## Ti₄Ca₂O₇ (#139)
DFT-r2SCAN results
cell volume per atom: 12 A^3/atom

## Hf10Ga3PbSnC6 (P3m1)
DFT-r2SCAN results
weighted surface energy γ̄ (Wulff shape): 0.85 J/m²
area fraction of the dominant facet family in the Wulff shape: 69 %
particle flatness (Wulff model): 4.09
elongation of the equilibrium crystal habit: 1
ECS sphericity: 0.65
formation energy of a 5 nm nanoparticle: -0.673 eV per atom